Computed values

CpCo(CO)2 adsorbed on bare Al(111), coverage 0.91 per nm², intact by r2SCAN+rVV10 (remark: partly dissociated, with a bond stretched by over 18%) -> surface preparation energy (distortion to the adsorption geometry) 0.26 eV, adsorbate distortion energy 4.54 eV, interaction energy between the distorted adsorbate and distorted surface -6.11 eV, change in nonlocal dispersion energy on adsorption -0.52 eV
wurtzite ZnO in P63mc, N on O's site next to Si on Zn's site, charge +1, Cs symmetry, local vibrational mode: the 3rd highest of 10, mainly a stretch of O-Si by PBEsol at r2SCAN's lattice (remark: its lab check passed, but had no case like this) -> harmonic frequency 741 cm^-1
monoclinic zirconia in P2₁/c, complex formed by a titanium-on-zirconium substitution and an oxygen interstitial, in its lowest form at each charge by HSE06 (remark: not checked against measurements) -> minimum principal component of the elastic dipole tensor for q = 0 (positive = expansive) -9.5 eV, middle principal value of the elastic dipole tensor P_ij at q = 0 (positive = expands the crystal) 2.3 eV, largest eigenvalue of the defect force-dipole tensor at charge 0 (positive when the defect expands the lattice) 5.6 eV
zincblende Si₀.₅Ge₀.₅ in F-43m, chromium-on-silicon substitution, an ordered alloy, charge 0, spin 1, about Td symmetry, nucleus: Ge with 4 Si at 2.40 Å, 6.05 Å from the atom with the most spin, mean of 12 alike by HSE06 (remark: may be spin-contaminated; the isotropic part lacks core polarization) -> ⁷³Ge Fermi contact hyperfine interaction 1.92 MHz, uniaxial part (A∥ − A_iso)/2 of the Ge-73 hyperfine tensor 0.59 MHz